Calculated properties

| Crystal | Theory | Work of separation [J/m²] | Shortest distance across [Å] | Interface dipole [eV] |
|---|---|---|---|---|
| BaPdS₂(010) with a hexagonal BN(0001) overlayer | r2SCAN+rVV10 | 0.37 | 3.15 | -0.18 |